At the r²SCAN+D3(BJ) level, silicon substituting for arsenic (site 1 of 3) in In₈N₃As₅ [Pmm2] (sublattice concentration 1/10) shows a ΔE_sub of 1.7 eV. According to GGA-PBEsol, phosphorus substituting for selenium in CsCrSe₂ [R3̄m] (sublattice concentration 1/14) has a ΔE_sub of 1.5 eV. At the HSE06 hybrid DFT level, Se substituting for Te (site 2 of 2) in In4SbTe3 [I4/mmm] (1 in 12) (remark: doubtful: it includes the strain energy of another functional's geometry) shows a ΔE_sub of -0.2 eV. According to r2SCAN meta-GGA, cadmium substituting for tantalum in double perovskite strontium aluminum tantalate (sublattice concentration 1/4) has a ΔE_sub of 13.4 eV. At the r2SCAN meta-GGA level, germanium substituting for carbon in Nb₄AlSnC₂ [P6̄m2] (sublattice concentration 1/8) shows a ΔE_sub of 3.6 eV. According to r²SCAN+rVV10, Pd substituting for Ta in Zn3Ta2O8 [C2/c] (1 in 4) (remark: doubtful: it includes the strain energy of another functional's geometry) has a ΔE_sub of 10.8 eV. According to r2SCAN meta-GGA, Ni substituting for Al in ScAl2Si [P4/mmm] (1 in 16) has a ΔE_sub of -0.7 eV. According to DFT-LDA, antimony substituting for tellurium (next to 3 Pb and 3 Sn) in Pb₃SnTe₄ [R3̄m] (sublattice concentration 1/16) (remark: doubtful: it includes the strain energy of another functional's geometry) has a ΔE_sub of 1.0 eV. At the r2SCAN meta-GGA level, sulfur substituting for boron in AlB2-type vanadium diboride (sublattice concentration 1/16) shows a ΔE_sub of 5.8 eV. According to r2SCAN meta-GGA, In substituting for Bi in YAuBi2 [P4/mmm] (1 in 16) (remark: doubtful: the cells may differ in a second way, such as a distortion that only some of them made, so their differences needn't come from the stated change) has a ΔE_sub of -0.4 eV. According to r2SCAN meta-GGA, chlorine substituting for oxygen (site 4 of 8) in Mg₃Cd₂Zn₃O₈ [Cm] (sublattice concentration 1/16) has a ΔE_sub of 2.9 eV. At the PET-MAD-S 1.6 (machine-learned potential) level, palladium substituting for gold (10-fold site) in Au₂CuSn [R3m] (sublattice concentration 1/16) shows a ΔE_sub of -0.5 eV.